First-principles data

1. bilayer of GaSe-type GaInSe2 (Se-In-Ga-Se from the bottom) on GaSe-type GaInSe2 (Se-Ga-In-Se from the bottom) in AbbA BccB stacking, sites lettered from the bottom, anions in capitals: rev-vdW-DF2 with spin-orbit coupling (remark: not checked against measurements) valence band maximum relative to the vacuum above (at 0.19 of the way from Γ to K) -5.655 eV, share of the valence band maximum on layer 1 from the bottom 50 %, share of the valence band maximum on layer 2 from the bottom 50 %, conduction band minimum relative to the vacuum above (at Γ) -4.721 eV, share of the conduction band minimum on layer 1 from the bottom 50 %, share of the conduction band minimum on layer 2 from the bottom 50 %
2. bilayer van der Waals heterostructure of MgCl$_{2}$ on SnS$_{2}$ with parallel AbC AbC stacking, sites lettered from the bottom, anions in capitals, strained to a common lattice: LDA (remark: not checked against measurements) valence band maximum relative to the vacuum above -6.697 eV, conduction band minimum relative to the vacuum above -5.227 eV
3. monolayer PtSSe on monolayer PtSe$_{2}$, S-Pt-Se from the bottom, in AbC BcA stacking, sites lettered from the bottom, anions in capitals, strained to a common lattice: optB86b-vdW (remark: not checked against measurements) valence band maximum relative to the vacuum above -5.049 eV, conduction band minimum relative to the vacuum above -4.384 eV
4. a 6-layer stack of WS2 in AbA BcB CaC AbA CaC AbA stacking, sites lettered from the bottom, anions in capitals: LDA (remark: not checked against measurements) valence band maximum relative to the vacuum above -5.316 eV, conduction band minimum relative to the vacuum above -4.430 eV
5. 1T-CdCl$_{2}$ bilayer in the AA (AbC AbC) configuration, sites lettered from the bottom, anions in capitals: LDA (remark: not checked against measurements) valence band maximum relative to the vacuum above -7.953 eV, conduction band minimum relative to the vacuum above -4.254 eV
6. SnS-type single-layer SnGeSeTe (top sublayer Ge + Se, bottom sublayer Sn + Te), relaxed from a polar start: r²SCAN+rVV10 (remark: not checked against measurements; another form is lower than the polar one) valence band maximum relative to the vacuum above (at 0.80 of the way from Γ to X) -4.756 eV, conduction band minimum relative to the vacuum above (at Y) -3.766 eV
7. 3-layer stack of α-In2Se3-type In2S3 (fourfold side down) in AbBcA BcCaB CaAbC stacking, sites lettered from the bottom, anions in capitals: rev-vdW-DF2 with spin-orbit coupling (remark: not checked against measurements; rough, as the gap is nearly or fully closed) valence band maximum relative to the vacuum above (at 0.29 of the way from Γ to M) -7.190 eV, share of the valence band maximum on layer 1 from the bottom 0.00 %, share of the valence band maximum on layer 2 from the bottom 0.00 %, share of the valence band maximum on layer 3 from the bottom 100 %, conduction band minimum relative to the vacuum above (at 0.11 of the way from Γ to K) -7.231 eV, share of the conduction band minimum on layer 1 from the bottom 1 %
8. bilayer of GaSe-type GaInSe2 (Se-In-Ga-Se from the bottom) on ZrSe2 in AbC BccB stacking, sites lettered from the bottom, anions in capitals, strained to a common lattice: optB86b-vdW (remark: not checked against measurements) valence band maximum relative to the vacuum above -5.582 eV, conduction band minimum relative to the vacuum above -5.004 eV
9. AlS/PtS$_{2}$ bilayer with AlS in the GaSe structure on top, antiparallel, AbC AccA stacking, sites lettered from the bottom, anions in capitals, strained to a common lattice: rev-vdW-DF2 with spin-orbit coupling (remark: not checked against measurements) valence band maximum relative to the vacuum above (at 0.30 of the way from Γ to K) -5.969 eV, share of the valence band maximum on layer 1 from the bottom 71 %, share of the valence band maximum on layer 2 from the bottom 29 %, conduction band minimum relative to the vacuum above (at 0.46 of the way from Γ to M) -4.531 eV, share of the conduction band minimum on layer 1 from the bottom 97 %, share of the conduction band minimum on layer 2 from the bottom 3 %
10. bilayer van der Waals heterostructure of CdCl$_{2}$ on SnSe$_{2}$ with parallel AbC AbC stacking, sites lettered from the bottom, anions in capitals, strained to a common lattice: HSE06 on r²SCAN+rVV10 geometries (remark: not checked against measurements) valence band maximum relative to the vacuum above (at 0.25 of the way from Γ to M) -6.473 eV, share of the valence band maximum on layer 1 from the bottom 100 %, share of the valence band maximum on layer 2 from the bottom 0.00 %, conduction band minimum relative to the vacuum above (at M) -4.987 eV, share of the conduction band minimum on layer 1 from the bottom 99 %, share of the conduction band minimum on layer 2 from the bottom 1 %
11. 6-layer WSe$_{2}$ with the layer registry AbA/BcB/AbA/CaC/AbA/BcB, sites lettered from the bottom, anions in capitals: LDA (remark: not checked against measurements) valence band maximum relative to the vacuum above -5.114 eV, conduction band minimum relative to the vacuum above -4.174 eV
12. BP atop Se-Mo-S (bottom to top) MoSSe, AbA Ca stacking, sites lettered from the bottom, anions in capitals, strained to a common lattice: r²SCAN+rVV10 (remark: not checked against measurements) valence band maximum relative to the vacuum above (at K) -5.370 eV, share of the valence band maximum on layer 1 from the bottom 4 %, share of the valence band maximum on layer 2 from the bottom 96 %, conduction band minimum relative to the vacuum above (at K) -4.291 eV, share of the conduction band minimum on layer 1 from the bottom 100 %, share of the conduction band minimum on layer 2 from the bottom 0.00 %
13. SnS-type monolayer of SnSiTe$_{2}$ (Si and Te above, Sn and Te below), relaxed from a polar start: HSE06 on r²SCAN+rVV10 geometries (remark: not checked against measurements; another form is lower than the polar one) valence band maximum relative to the vacuum above (at 0.76 of the way from Γ to X) -4.599 eV, conduction band minimum relative to the vacuum above (at 0.12 of the way from Y to S) -3.647 eV
14. an SnS-type monolayer of SnTe, at +2% strain along the zigzag axis with the other axis held, relaxed from a polar start: PBEsol (remark: not checked against measurements; it has no polar well) valence band maximum relative to the vacuum above -4.044 eV, conduction band minimum relative to the vacuum above -3.582 eV
15. 180°-twisted heterobilayer of MgCl$_{2}$ atop HfS$_{2}$ with the stacking sequence AbC AcB, sites lettered from the bottom, anions in capitals, strained to a common lattice: r²SCAN+rVV10 (remark: not checked against measurements) valence band maximum relative to the vacuum above (at Γ) -6.639 eV, share of the valence band maximum on layer 1 from the bottom 100 %, share of the valence band maximum on layer 2 from the bottom 0.00 %, conduction band minimum relative to the vacuum above (at M) -5.042 eV, share of the conduction band minimum on layer 1 from the bottom 100 %, share of the conduction band minimum on layer 2 from the bottom 0.00 %
16. bilayer of GaSe-type Ga2SSe (S-Ga-Ga-Se from the bottom) on ZrS2 in AbC BaaB stacking, sites lettered from the bottom, anions in capitals, strained to a common lattice: rev-vdW-DF2 with spin-orbit coupling (remark: not checked against measurements) valence band maximum relative to the vacuum above (at 0.14 of the way from Γ to K) -5.967 eV, share of the valence band maximum on layer 1 from the bottom 13 %, share of the valence band maximum on layer 2 from the bottom 87 %, conduction band minimum relative to the vacuum above (at M) -5.242 eV, share of the conduction band minimum on layer 1 from the bottom 99 %, share of the conduction band minimum on layer 2 from the bottom 1 %
17. two GaSe-type AlS layers stacked antiparallel in the AbbA CbbC sequence, sites lettered from the bottom, anions in capitals: optB86b-vdW (remark: not checked against measurements) valence band maximum relative to the vacuum above -6.183 eV, conduction band minimum relative to the vacuum above -4.294 eV
18. bilayer of H-MoSTe (S-Mo-Te from the bottom) in AbA CbC stacking, sites lettered from the bottom, anions in capitals: rev-vdW-DF2 (remark: not checked against measurements; rough, as the gap is nearly or fully closed) valence band maximum relative to the vacuum above -3.588 eV, conduction band minimum relative to the vacuum above -3.533 eV
19. 6-layer stack of BN in Ab Bc Ca Ab Bc Ab stacking, sites lettered from the bottom, anions in capitals: rev-vdW-DF2 with spin-orbit coupling (remark: not checked against measurements) valence band maximum relative to the vacuum above (at K) -5.613 eV, share of the valence band maximum on layer 1 from the bottom 100 %, share of the valence band maximum on layer 2 from the bottom 0.00 %, share of the valence band maximum on layer 3 from the bottom 0.00 %, share of the valence band maximum on layer 4 from the bottom 0.00 %, share of the valence band maximum on layer 5 from the bottom 0.00 %
20. SnSSe(S-Sn-Se)/GaSe in AbbA CaB stacking, SnSSe on top and its atoms listed from the bottom, sites lettered from the bottom, anions in capitals, strained to a common lattice: rev-vdW-DF2 (remark: not checked against measurements) valence band maximum relative to the vacuum above -5.674 eV, conduction band minimum relative to the vacuum above -5.379 eV
21. a bilayer of GaSe-type In2SSe (Se-In-In-S from the bottom) on GaSe-type In2SSe (S-In-In-Se from the bottom) in AbbA BaaB stacking, sites lettered from the bottom, anions in capitals: optB86b-vdW (remark: not checked against measurements) valence band maximum relative to the vacuum above -6.159 eV, conduction band minimum relative to the vacuum above -5.006 eV
22. PtSSe (S/Pt/Se, bottom to top) atop monolayer SnS$_{2}$, AbC AcB stacking, sites lettered from the bottom, anions in capitals, strained to a common lattice: r²SCAN+rVV10 (remark: not checked against measurements) valence band maximum relative to the vacuum above (at 0.31 of the way from Γ to K) -5.720 eV, share of the valence band maximum on layer 1 from the bottom 13 %, share of the valence band maximum on layer 2 from the bottom 87 %, conduction band minimum relative to the vacuum above (at M) -4.432 eV, share of the conduction band minimum on layer 1 from the bottom 95 %, share of the conduction band minimum on layer 2 from the bottom 5 %
23. bilayer of one GaSe-type AlTe layer on one polar α-In$_{2}$Se$_{3}$-type In$_{2}$S$_{3}$ layer, 1×1 on 1×1 cells, the polar layer strained to fit, the polar layer's dipole towards GaSe-type AlTe, which lies on its fourfold side: optB86b-vdW (remark: not checked against measurements) valence band maximum relative to the vacuum above -5.415 eV, conduction band minimum relative to the vacuum above -4.607 eV
24. bilayer of PtSSe (S-Pt-Se from the bottom) on PtSSe (Se-Pt-S from the bottom) in AcB AcB stacking, sites lettered from the bottom, anions in capitals: optB86b-vdW (remark: not checked against measurements) valence band maximum relative to the vacuum above -4.912 eV, conduction band minimum relative to the vacuum above -4.502 eV
25. ZrSSe (S/Zr/Se, bottom to top) atop monolayer ZrSe$_{2}$, AbC AcB stacking, sites lettered from the bottom, anions in capitals, strained to a common lattice: optB86b-vdW (remark: not checked against measurements) valence band maximum relative to the vacuum above -5.631 eV, conduction band minimum relative to the vacuum above -5.336 eV
26. monolayer Al$_{2}$S$_{2}$Se in the α-In$_{2}$Se$_{3}$ structure with atomic sequence S–Al–S–Al–Se from bottom to top, relaxed from a polar start, fourfold metal below and sixfold above: r2SCAN (remark: not checked against measurements) valence band maximum relative to the vacuum above -6.640 eV, conduction band minimum relative to the vacuum above -5.083 eV
27. an antiparallel bilayer of CdI2-type ZnBr2 on ZrS2 in AbC AcB stacking, sites lettered from the bottom, anions in capitals, strained to a common lattice: optB86b-vdW (remark: not checked against measurements) valence band maximum relative to the vacuum above -6.505 eV, conduction band minimum relative to the vacuum above -5.299 eV
28. AgAlP$_{2}$Se$_{6}$ monolayer isostructural with monolayer CuInP$_{2}$S$_{6}$, relaxed from a polar start, dipole pointing up: r2SCAN (remark: not checked against measurements; it has no polar well) valence band maximum relative to the vacuum above -5.720 eV, conduction band minimum relative to the vacuum above -3.862 eV
29. bilayer of α-In2Se3-type Al2Se3 (fourfold side down) on α-In2Se3-type Al2Se3 (fourfold side up) in AcBbA BaAcB stacking, sites lettered from the bottom, anions in capitals: LDA (remark: not checked against measurements) valence band maximum relative to the vacuum above -6.630 eV, conduction band minimum relative to the vacuum above -5.279 eV
30. an NbOI2-type monolayer of TaOI2, relaxed from a polar start: LDA (remark: not checked against measurements; it has no polar well) valence band maximum relative to the vacuum above -5.169 eV, conduction band minimum relative to the vacuum above -4.320 eV
31. bilayer of BiTeCl (Te-Bi-Cl from the bottom) in AbC BaC stacking, sites lettered from the bottom, anions in capitals: rev-vdW-DF2 (remark: not checked against measurements) valence band maximum relative to the vacuum above -7.048 eV, conduction band minimum relative to the vacuum above -6.054 eV
32. α-In$_{2}$Se$_{3}$-type monolayer Ga$_{2}$SeTe$_{2}$ (Se-Ga-Te-Ga-Te, bottom to top), relaxed from a polar start, fourfold metal below and sixfold above: r²SCAN+rVV10 (remark: not checked against measurements; rough, as the gap is nearly or fully closed; the polar form is unstable; another form is lower than the polar one) valence band maximum relative to the vacuum above (at 0.26 of the way from Γ to M) -5.104 eV, conduction band minimum relative to the vacuum above (at Γ) -5.181 eV